a Σ13(510) grain boundary in Cu with S for its roomy atom and S for its tight atom was studied in LDA (CP2K, unrelaxed, minimal basis), where its specific resistance equals 0.7742 fΩ m². Within LDA (SIESTA, on a learned potential's structure, basis: double-ζ polarised, mesh ang: 32, reach ang: 12, transmission mesh ang: 150), a (10-15) grain boundary in ruthenium with sulfur occupying interstitial position 2 is found to have a specific resistance of 0.7776 fΩ m². Within LDA (CP2K, on a learned potential's structure), the (11-24) grain boundary of ruthenium is found to have a specific resistance of 0.714 fΩ m². Within r2SCAN (our DFT code, on a learned potential's structure), a Σ = 3 (112) boundary in molybdenum with the atom at its spacious site removed and the atom at its crowded site replaced by sulfur (2-fold cell) is found to have a specific resistance of 1.461 fΩ m².